Formula & Space group & Method & Volume [Å³ per atom] \\
\hline
RhS4V & Pnma & r2SCAN+rVV10 & 16.6 \\
BaCoN & Pnma & r2SCAN meta-GGA & 20.7 \\
LaMoN3 & Pna21 & r2SCANh & 13.0 \\
KMo2O15P3RhTl & P21/m & r2SCAN+U & 13.5 \\
Si3O4 & P2 & r2SCAN meta-GGA & 14.0 \\
Be3FePd2 & P4/mmm & r2SCAN meta-GGA & 10.4 \\
Hf3Pt4Sb4 & I-42m & r2SCAN meta-GGA & 22.9 \\
B4FeRe3 & P-6m2 & r2SCAN meta-GGA & 10.3 \\